{"compound": "α-quartz SiO2", "space_group": "P3221", "system": "Re on Si's site, net spin 2 μB at charge +1 and 1 μB at charge 0", "method": "r2SCAN meta-GGA", "remark": "such energies were too low in their lab check", "vertical optical emission energy, conduction band to defect, charge +1 before capture [eV]": 2.01, "vertical photoionisation energy for electron release from charge state 0 [eV]": 4.82, "E_em^vert (h⁺ capture, initial q = 0) [eV]": 1.79, "vertical valence-band-to-defect transition energy, initial charge +1 [eV]": 4.60}
{"compound": "m-HfO2", "system": "S-for-O substitution, 3-fold Hf-coordinated O site, mean distance 2.08 Å, total magnetic moment 0 μB for q = +2 and 1 μB for q = +1", "method": "DD-r²SCAN", "remark": "it has rearranged away from the named sites; a lower electronic state was found; one charge is never the lowest (negative U); such values missed their lab check", "vertical optical emission energy, conduction band to defect, charge +2 before capture [eV]": 1.34, "vertical photoionisation energy for electron release from charge state +1 [eV]": 6.17}
{"compound": "diamond cubic Si", "space_group": "No. 227", "system": "Ta interstitial, total magnetic moment 1 μB for q = 0 and 0 μB for q = -1", "method": "HISS", "remark": "such values missed their lab check", "vertical optical emission energy, conduction band to defect, charge 0 before capture [eV]": 0.07, "vertical photoionisation energy for electron release from charge state -1 [eV]": 0.24, "E_em^vert (h⁺ capture, initial q = -1) [eV]": 1.18, "vertical valence-band-to-defect transition energy, initial charge 0 [eV]": 1.34}
{"compound": "β-Si3N4", "space_group": "P63/m", "system": "Sb on N's site, on the N site with 3 Si neighbours at a mean 1.74 Å, net spin 0 μB at charge +4 and 1 μB at charge +3", "method": "HISS", "remark": "it has rearranged away from the named sites; an unsure charge correction; such values missed their lab check", "vertical optical emission energy, conduction band to defect, charge +4 before capture [eV]": 5.22, "vertical valence-band-to-defect transition energy, initial charge +4 [eV]": 1.41}